Simulation summary

compound & symmetry & case & theory & wire grid's extinction ratio at 450 nm [dB] & wire grid's transmittance at 450 nm [%] \\
\hline
ZrSnTe & P4/nmm & gap: HSE06, wavelength: 450, period: 100, width: 30, height: 150 & Meep, on r2SCAN+rVV10 & 32.2 & 73 \\